Calculated properties

MACE-MPA-0 (machine-learned potential) run on dhcp Pd (P63/mmc), -0.8% uniaxial strain along [11-20] finished: E_strain = 0.408 meV/atom, longitudinal stress in uniaxial tension (+) or compression (−) = -1.072 GPa
r²SCAN run on In4GaP2Sb3 (R3m, No. 160), (0001) plane strained biaxially by +2% finished: E_strain = 7.895 meV/atom, average in-plane stress (σxx + σyy)/2 (tensile > 0) = 2.033 GPa
r²SCAN run on Ba4O3 (P-43m, No. 215), (111) plane strained biaxially by +1.2% finished: E_strain = 1.490 meV/atom, average in-plane stress (σxx + σyy)/2 (tensile > 0) = 0.611 GPa
LDA+SOC run on NaLiTa2S4 (P-3m1, No. 164), (0001) plane strained biaxially by -1.5% finished: E_strain = 5.405 meV/atom, average in-plane stress (σxx + σyy)/2 (tensile > 0) = -3.723 GPa
PET-OMat-S (machine-learned potential) run on Sr5Se4Te (Immm, No. 71), +3.6% axial strain along [001] at fixed cross-section finished: E_strain = 8.640 meV/atom, longitudinal stress in uniaxial tension (+) or compression (−) = 2.284 GPa
MACE-MPA-0 (machine-learned potential) run on MgCN2 (R-3m, No. 166), (0001) plane strained biaxially by +1% finished: E_strain = 1.565 meV/atom, average in-plane stress (σxx + σyy)/2 (tensile > 0) = 2.138 GPa
LDA run on Y2C3N6 (C2/m, No. 12), (001) plane strained biaxially by -3% finished: E_strain = 13.45 meV/atom, average in-plane stress (σxx + σyy)/2 (tensile > 0) = -6.255 GPa
r2SCAN+SOC run on Ag4Au2TaNbS8 (P-4m2, No. 115), -3% equibiaxial strain in (001), other strain components zero finished: E_strain = 10.78 meV/atom, average in-plane stress (σxx + σyy)/2 (tensile > 0) = -2.293 GPa